DFT results

PBEsol+D3(BJ) gives Na8Se3O [Pm-3m] (remark: doubtful: it includes the strain energy of another functional's geometry) an energy of mixing from Na2Se and Na2O in the Fm-3m structure of 68.32 meV/atom.